* gas-phase dissociative electron attachment e⁻ + WCl4(OiPr)2 → WCl4(OiPr)⁻ + OiPr: ωB97M-V//ωB97X-D3(BJ) (remark: not checked against measurements; far from the other functionals) reaction threshold energy from thermochemistry at 0 K -0.13 eV
* InSb (F-43m) with Te on 6.25% of the Sb sites (9.0×10²⁰ cm⁻³), periodic array of neutral dopants, at the undoped r2SCAN+rVV10 lattice, no spin-orbit coupling: LAK on r2SCAN geometries (remark: not checked against measurements; the sampled k-points may miss some valleys) Fermi energy measured from the bottom of the conduction band 1.009 eV